Calculated properties

1. Rb$_4$SnGe$_3$Sb$_2$Bi$_2$ (Cm, no. 8): optB88-vdW (remark: doubtful: it includes the strain energy of another functional's geometry) energy of mixing from Rb2Sn2SbBi and Rb2Ge2SbBi in the P3m1 structure 8.322 meV/atom